First-principles data

When the (001) surface of ZrAuGa (space group Pnma) (11.8 Å film) is calculated with r2SCAN, the mean density of states in a window of roughly ±0.2 eV centred on E_F is 0.787 states/eV per atom.